| Formula | Case | Method | Pt–C distance (bond broken in the reaction) [Å] | Platinum-carbon bond order from Mayer analysis for the bond that the reaction breaks | H–Br distance (bond broken in the reaction) [Å] | Hydrogen-bromine bond order from Mayer analysis for the bond that the reaction breaks | Pt–Br separation for the bond created by the reaction [Å] | Mayer bond order of the Pt–Br bond formed in the reaction |
|---|---|---|---|---|---|---|---|---|
| transition state of the gas-phase protolysis Pt(MeCp)(CH3)3 + HBr → Pt(MeCp)(CH3)2Br + CH4 | singlet path, step 1 of 2 | ωB97X-D3(BJ) | 2.25 | 0.59 | 1.96 | 0.41 | 3.49 | 0.12 |